Computed values

CsNiF$_4$ in P4/n, no. 85 by r2SCAN+U => cell volume per atom 15.6 Å3/atom
SrThTe$_2$ in P6$_3$/mmc, no. 194 by HSEsol => cell volume per atom 32.4 Å3/atom
FeNi$_3$Si$_2$ in P-3m1, no. 164 by r²SCAN => cell volume per atom 10.8 Å3/atom
Mo3S4Br4 in R3m by r2SCAN+D4 => cell volume per atom 23.1 Å3/atom